With HSE06 on r²SCAN geometries, we obtain for a Ga atom (bonded to 4 O; 3.01 Å from the defect) at interstitial H (charge +1; as a hydroxyl; nearest metals Ga at 2.4 Å, Ga at 2.4 Å, Ga at 2.8 Å, Ga at 3.0 Å and Ga at 3.3 Å) in amorphous Ga$_2$O$_3$ (remark: such values missed their lab check; a learned potential made the glass) a ⁷¹Ga quadrupole coupling C_Q (eQV_zz/h) of 33.8 MHz. With r²SCAN with semicore states, we obtain for a Ga atom (bonded to 4 O at 1.80 to 1.89 Å) in a-InGaZnO (In:Ga:Zn = 1:4:1) (defect-free, quenched sample 6) (remark: such values missed their lab check; a learned potential made the glass; the sign means little, as η is near 1) a ⁷¹Ga quadrupole coupling C_Q (eQV_zz/h) of -12.3 MHz. With HSE06 on r²SCAN geometries, we obtain for a Ga atom (bonded to 4 O; 3.94 Å from the defect) at interstitial H (charge -1; as H on metal; nearest metals Zn at 1.7 Å, Zn at 1.8 Å, Zn at 2.7 Å, Zn at 3.0 Å and Zn at 3.3 Å) in Ga-Zn-O in the amorphous phase (Ga:Zn at. ratio 1:2) (remark: such values missed their lab check; a learned potential made the glass; usually not the lowest form at this charge; includes a lasting rearrangement of the glass) a ⁷¹Ga quadrupole coupling C_Q (eQV_zz/h) of -19.8 MHz. With r²SCAN, we obtain for a Ga atom (bonded to 4 O; 3.52 Å from the defect) at interstitial H (charge -1; as H on metal; nearest metals Ga at 1.8 Å, Zn at 1.8 Å, Zn at 2.8 Å, In at 2.9 Å and Ga at 3.1 Å) in a-InGaZnO (In:Ga:Zn = 1:3:2) (remark: such values missed their lab check; a learned potential made the glass; usually not the lowest form at this charge) a ⁷¹Ga quadrupole coupling C_Q (eQV_zz/h) of -13.4 MHz and an electric field gradient asymmetry parameter of 0.39. Calculations on a Ga atom (bonded to 4 O at 1.82 to 1.86 Å) (the lower in coupling of 2 such) in amorphous Ga-Zn oxide (Ga:Zn = 2:1) (defect-free, quenched sample 3) with LAK on r²SCAN geometries (remark: such values missed their lab check; a learned potential made the glass) yield a ⁷¹Ga quadrupole coupling C_Q (eQV_zz/h) of 10.4 MHz. With r²SCAN with semicore states, we obtain for a Ga atom (bonded to 4 O at 1.80 to 1.92 Å) (the lower in coupling of 2 such) in a-InGaZnO (In:Ga:Zn = 1:2:1) (defect-free, quenched sample 5) (remark: such values missed their lab check; a learned potential made the glass) a ⁷¹Ga quadrupole coupling C_Q (eQV_zz/h) of -14.0 MHz. With HSE06 on r²SCAN geometries, we obtain for a Ga atom (bonded to 5 O; to 4 O without the defect; 2.42 Å from the defect) at interstitial H (charge -1; as a hydroxyl; nearest metals Ga at 2.3 Å, Ga at 2.4 Å, Ga at 2.4 Å, Zn at 2.7 Å and Ga at 3.1 Å) in Ga-Zn-O in the amorphous phase (Ga:Zn at. ratio 5:1) (remark: such values missed their lab check; a learned potential made the glass; metals trap two of the electrons; includes a lasting rearrangement of the glass) a ⁷¹Ga quadrupole coupling C_Q (eQV_zz/h) of -18.1 MHz. Calculations on a Ga atom (bonded to 5 O; 2.76 Å from the defect) at an O vacancy with one H 2.7 Å away (charge -1; as H on metal; the missing O was bonded to 1 In and 2 Ga; the metals nearest to the vacant site are Ga at 0.8 Å, In at 2.3 Å, Ga at 2.8 Å, Ga at 3.2 Å and Ga at 3.5 Å) in amorphous In-Ga oxide (In:Ga = 1:2) with r²SCAN (remark: such values missed their lab check; a learned potential made the glass; metals trap two of the electrons, and in HSE06 such forms are almost never as stable as charge +1) yield a ⁷¹Ga quadrupole coupling C_Q (eQV_zz/h) of -23.8 MHz and an electric field gradient asymmetry parameter of 0.56. Calculations on a Ga atom (bonded to 4 O; 2.23 Å from the defect) at an O vacancy with two H 4.2 and 7.2 Å away (charge +2; as one H on metal and a hydroxyl; the missing O was bonded to 3 Ga; the metals nearest to the vacant site are Ga at 1.9 Å, Ga at 2.2 Å, Ga at 2.3 Å, Ga at 3.0 Å and Ga at 3.0 Å) in amorphous In-Ga oxide (In:Ga = 1:5) with LAK on r²SCAN geometries (remark: such values missed their lab check; a learned potential made the glass; the sign means little, as η is near 1) yield a ⁷¹Ga quadrupole coupling C_Q (eQV_zz/h) of 10.2 MHz. With r²SCAN, we obtain for a Ga atom (bonded to 4 O; 3.56 Å from the defect) at interstitial H (charge -1; as H on metal; nearest metals Zn at 1.7 Å, Zn at 1.7 Å, Zn at 3.1 Å, Zn at 3.1 Å and Zn at 3.3 Å) in a-InGaZnO (In:Ga:Zn = 1:3:6) (remark: such values missed their lab check; a learned potential made the glass; usually not the lowest form at this charge) a ⁷¹Ga quadrupole coupling C_Q (eQV_zz/h) of 18.0 MHz and an electric field gradient asymmetry parameter of 0.66. Calculations on a Ga atom (bonded to 4 O; to 5 O without the defect; 2.58 Å from the defect) at an O vacancy with one H 2.0 Å away (charge -1; as H on metal; the missing O was bonded to 1 In and 2 Ga; the metals nearest to the vacant site are In at 1.5 Å, Ga at 2.0 Å, Ga at 2.6 Å, Zn at 3.3 Å and Ga at 3.4 Å) in a-InGaZnO (In:Ga:Zn = 2:3:1) with HSE06 on r²SCAN geometries (remark: such values missed their lab check; a learned potential made the glass; it may ionize in a larger cell; metals trap two of the electrons, and in HSE06 such forms are almost never as stable as charge +1) yield a ⁷¹Ga quadrupole coupling C_Q (eQV_zz/h) of 17.0 MHz. Calculations on a Ga atom (bonded to 4 O; 2.35 Å from the defect) at interstitial H (charge -1; as a hydroxyl; nearest metals Ga at 2.3 Å, Ga at 2.6 Å, In at 2.6 Å, Ga at 2.7 Å and In at 2.7 Å) in In-Ga-O in the amorphous phase (In:Ga at. ratio 1:1) with HSE06 on r²SCAN geometries (remark: such values missed their lab check; a learned potential made the glass; metals trap two of the electrons, and in HSE06 such forms are almost never as stable as charge +1; includes a lasting rearrangement of the glass) yield a ⁷¹Ga quadrupole coupling C_Q (eQV_zz/h) of -9.7 MHz. With r²SCAN, we obtain for a Ga atom (bonded to 4 O and 1 H; to 4 O without the defect; 1.76 Å from the defect) at an O vacancy holding two H (charge +2; as one H on metal and a hydroxyl; the missing O was bonded to 2 In and 2 Ga; nearest metals Ga at 1.8 Å, Ga at 1.9 Å, In at 2.7 Å, In at 3.2 Å and Ga at 3.5 Å) in amorphous In-Ga oxide (In:Ga = 2:1) (remark: such values missed their lab check; a learned potential made the glass; includes a lasting rearrangement of the glass) a ⁷¹Ga quadrupole coupling C_Q (eQV_zz/h) of 14.7 MHz and an electric field gradient asymmetry parameter of 0.13. Calculations on a Ga atom (bonded to 4 O; 3.93 Å from the defect) at an O vacancy holding two H (charge 0; as two H on metals; the missing O was bonded to 2 In and 2 Zn; nearest metals In at 2.0 Å, Zn at 2.0 Å, Zn at 2.2 Å, In at 2.7 Å and Ga at 3.3 Å) in amorphous InGaZnO$_4$ quenched at 3 K/ps with LAK on r²SCAN geometries (remark: such values missed their lab check; a learned potential made the glass) yield a ⁷¹Ga quadrupole coupling C_Q (eQV_zz/h) of -20.4 MHz.